SevenNet-l3i5 (machine-learned potential) run on Pd3Mo (R-3m), strained +4.5% in shear between [1-100] and [11-20] (remark: without LO-TO splitting) finished: top optical phonon = 225 cm⁻¹